DFT results

Crystal; Symmetry; Method; DOS at EF with SOC [per eV per atom]
YGa2Bi; P4/mmm; DFT-r2SCAN; 0.24